First-principles data

Calculations on the MoH(CH2CHCH2)3···CH2CHCH2SiH2SiH3 product complex formed by gas-phase ligand exchange between Mo(CH2CHCH2)4 and Si2H6 (singlet) with r²SCAN-D4//ωB97X-D3(BJ) (remark: not checked against measurements) yield an enthalpy relative to the separated reactants at 298 K of -19.6 kJ/mol.
Calculations on an intermediate of the gas-phase ligand exchange Nb((CH3)3CN)(N(CH3)2)3 + SiH2I2 → Nb((CH3)3CN)(N(CH3)2)2I + SiH2IN(CH3)2 (singlet, with both the old and the new bonds) with ωB97M-V//ωB97X-D3(BJ) (remark: not checked against measurements) yield an enthalpy relative to the separated reactants at 298 K of -47.2 kJ/mol.
With r²SCAN-D4//ωB97X-D3(BJ), we obtain for the product complex of the gas-phase protolysis TaH2(NH2)Cp2 + NH3 → TaH(NH2)2Cp2 + H2 (singlet) (remark: not checked against measurements) an enthalpy relative to the separated reactants at 298 K of 6.2 kJ/mol.
With ωB97M-V//ωB97X-D3(BJ), we obtain for the product complex of the gas-phase ligand exchange Ru(acac)2(CO)2 + SiH2I2 → Ru(acac)I(CO)2 + SiH2IOC(CH3)(CHC(CH3)(O)) (singlet; acac: acetylacetonate) (remark: not checked against measurements) an enthalpy relative to the separated reactants at 298 K of -97.5 kJ/mol.
Calculations on the encounter complex for gas-phase conversion of Al(C2H5)F2 and Zn(C2H5)2 into Al(C2H5)2F and Zn(C2H5)F by ligand exchange (singlet) with PBE0-D3(BJ)//ωB97X-D3(BJ) (remark: not checked against measurements) yield an enthalpy relative to the separated reactants at 298 K of -70.4 kJ/mol.
With ωB97M-V//ωB97X-D3(BJ), we obtain for the product complex of the gas-phase ligand exchange MoH2Cp2 + TiCl4 → MoHCp2Cl + TiHCl3 (singlet) (remark: not checked against measurements) an enthalpy relative to the separated reactants at 298 K of 18.4 kJ/mol.
With r²SCAN-D4//ωB97X-D3(BJ), we obtain for the encounter complex for gas-phase conversion of BBr2CH3 and Al(CH3)3 into BBr(CH3)2 and Al(CH3)2Br by ligand exchange (singlet) (remark: not checked against measurements) an enthalpy relative to the separated reactants at 298 K of -35.0 kJ/mol.
Calculations on the pre-reactive complex in the gas-phase reaction of GaF3 with (CH3)3CNH2 forming Ga((CH3)3CNH)F2 and HF (singlet) with PW6B95-D3(BJ)//ωB97X-D3(BJ) (remark: not checked against measurements) yield an enthalpy relative to the separated reactants at 298 K of -176.5 kJ/mol.